Simulation summary

antipolar ZrO$_2$ (orthorhombic, Pbca, No. 61) with site occupancies of 6.25% Gd (cation) and 3.12% F (anion), cell and ions relaxed to zero stress, single Zr$_{30}$Gd$_2$O$_{62}$F$_2$ SQS cell by r2SCAN+rVV10 => Q$_{Bader}$(Gd), mean 2.22 e, Q$_{Bader}$(Zr), mean 2.69 e, Q$_{Bader}$(O), mean -1.35 e, Q$_{Bader}$(F), mean -0.82 e
amorphous Al2O3 with 7.2 OH per nm², reaction O-H* + Mo(PhEt)2 → O-Mo(PhEt)(PhEt·H)* (Mo(PhEt)2 = bis(ethylbenzene)molybdenum) at a full inhibitor layer of butylphosphonic acid (bound by BuPO3H2 + OH* → PC4H10O3* + H2O; 5.4 per nm²), less one molecule per cell,, 1.11 nm² cell by rev-vdW-DF2//r2SCAN+rVV10 (remark: not checked against measurements; crowded by its periodic images; from a constrained structure, not a true saddle; one patch of a glass that a learned potential made; the reference layer relaxed to a lower form; the slab has a lower form) => E$_a$ from the adsorbed state 8.90 eV